Q: What does GGA-PBE give for InBPSb(11$\bar{2}$0) surface in P3m1 (film thickness 7.9 Å)?
A: The surface energy is 0.38 J/m².

Task: estimate the GGA-PBE result for the (111) surface of Cs2PtI6 in Fm-3m (6.5 Å film) (remark: doubtful: it includes the strain energy of another functional's geometry).
Answer: surface energy 0.04 J/m²

Q: What does r²SCAN give for the (110) surface of LiPd2Sn in Fm-3m (4.4 Å film)?
A: The surface energy is 0.93 J/m².

Task: estimate the rSCAN result for AlGaAsSb(11$\bar{2}$0) surface in R3m (film thickness 8.4 Å) (remark: doubtful: it includes the strain energy of another functional's geometry).
Answer: surface energy 0.58 J/m²

Q: What does GGA-PBEsol give for ordered Zr$_{0.5}$Ti$_{0.5}$N(11$\bar{2}$0) surface in P$\bar{6}$m2 (film thickness 9.1 Å)?
A: The surface energy is 2.79 J/m².

Task: estimate the GGA-PBEsol result for the (10-10) surface of CsC8 in P6/mmm (8.6 Å film).
Answer: surface energy 2.70 J/m²

Task: estimate the GGA-PBEsol result for AlGaNP(11$\bar{2}$0) surface in P3m1 (film thickness 5.3 Å).
Answer: surface energy 0.74 J/m²

Q: What does SevenNet-l3i5 (machine-learned potential) give for Cu$_3$Ni$_2$(100) surface in C2/m (film thickness 3.6 Å)?
A: The surface energy is 1.63 J/m².

Q: What does LDA give for the (001) surface of Ta2NbGe6 in C222 (20.4 Å film) (remark: doubtful: it includes the strain energy of another functional's geometry)?
A: The surface energy is 2.17 J/m².

Task: estimate the GGA-PBEsol result for rock-salt YSb(001) surface (film thickness 15.3 Å).
Answer: surface energy 0.64 J/m²

Q: What does MACE-MPA-0 (machine-learned potential) give for Bi$_2$O$_3$(0001) surface in R$\bar{3}$c (film thickness 9.2 Å)?
A: The surface energy is 0.31 J/m².

Q: What does RPBE give for alpha-W(111) surface (film thickness 7.4 Å) (remark: doubtful: it includes the strain energy of another functional's geometry)?
A: The surface energy is 3.64 J/m².
In the lab, W (bcc, Im-3m) shows a mean surface energy of 2.8 J/m².

Q: What does PET-MAD-S 1.6 (machine-learned potential) give for Ca$_2$NCl(11$\bar{2}$0) surface in R$\bar{3}$m (film thickness 10.9 Å)?
A: The surface energy is 1.05 J/m².

Q: What does PET-OMat-S+D3(BJ) (machine-learned potential) give for Na$_3$AsS$_4$(001) surface in P$\bar{4}$2$_1$c (film thickness 7.2 Å)?
A: The surface energy is 0.45 J/m².

Q: What does PET-OMat-S (machine-learned potential) give for the (010) surface of HfTi2NbN4 in C2/m (6.1 Å film)?
A: The surface energy is 2.39 J/m².

Task: estimate the LDA result for ordered GaP$_{0.5}$As$_{0.5}$(001) surface in C2/m (film thickness 20.0 Å) (remark: doubtful: it includes the strain energy of another functional's geometry).
Answer: surface energy 1.08 J/m²